Simulation summary

crystal; space group; theory; result
KMo₃Te₃; P6₃/m; r2SCAN+rVV10; bulk elastic modulus 36 GPa
TlGaPaCl₆; P-31c; r2SCAN+rVV10; electron band mass 46.00 m_0